The (100) surface of NiPt4Co4 in I4/mmm (d_slab = 7.9 Å) was studied in vdW-DF-C09, where its density of states within about 0.2 eV of the Fermi level equals 1.197 states/eV per atom, its spin polarisation near the Fermi level equals -52.02 % and its largest spin moment on one atom equals 1.992 μB.

BaCaCdAsBi in Cmc21 was studied in LDA, where its calculated smallest direct gap equals 0.158 eV.

Pt3CoCa2Si4 in P-4m2 was studied in PBEsol+DMFT, where its largest lasting moment of a d shell in the paramagnet equals 0.443 μB and its largest instantaneous moment of a d shell equals 1.423 μB.

Within LDA, the (100) surface of YBO2Se in Cmc21 (11.2 Å film) is found to have an electron affinity of 2.81 eV.

Ag2ZnY3 in P-3m1 was studied in r²SCAN, where its density equals 6.455 g/cm³, its mean distance to the nearest neighbour equals 3.087 Å, its lattice constant a equals 5.098 Å, its lattice constant c equals 6.261 Å, its mean distance from Ag to its 8 nearest neighbours equals 3.126 Å and its mean distance from Zn to its 8 nearest neighbours equals 3.123 Å.

The (100) surface of CoTi2 in I4/mcm (d_slab = 11.6 Å) was studied in PET-MAD-S 1.6 (machine-learned potential), where its surface energy equals 2.40 J/m².

Within r²SCAN, a neutral P vacancy (site 3 of 5) in TaNb3P4 in P1 (32-atom cell, from the pure elements) is found to have a formation energy of 4.45 eV.

A neutral Rh interstitial in Ga6RhSr in P4/mmm (supercell size: 32 atoms) was studied in HSE06, where its density of states within about 0.4 eV of the Fermi level equals 0.302 states/eV per atom.

In substituting for Sn in SnGe2Si9 in Cm (1 in 4) was studied in LDA, where its calculated gap between filled and empty levels equals 0.000 eV.

SnTiBa2O6 in Fm-3m was studied in HSE06, where its calculated band gap equals 4.45 eV.

Within HSEsol, the (10-10) surface of AlCu11 in P-62m (d_slab = 11.4 Å) (remark: doubtful) is found to have a density of states within about 0.2 eV of the Fermi level of 0.262 states/eV per atom.

BiSc2SbO8 in Cmmm was studied in PBEsol, where its mean electron effective mass equals 0.28 electron masses.

SnPbTe2 in Amm2 was studied in rev-vdW-DF2, where its volume equals 32.9 Å³ per atom.

Pt4S6SeTe in P3m1 was studied in rev-vdW-DF2, where its density of states within about 0.4 eV of the Fermi level equals 0.249 states/eV per atom.

Within LDA, the (110) surface of TiMoN in I41md (4.4 Å film) is found to have a density of states within about 0.2 eV of the Fermi level of 0.992 states/eV per atom.

Within r2SCAN+SOC, the (110) surface of Ag2PdY3 in P4/mmm (d_slab = 7.5 Å) is found to have a surface energy of 1.09 J/m².